Calculated properties

GaAlS₃ (R32) by PBEsol -> electron effective mass m* 0.45 mₑ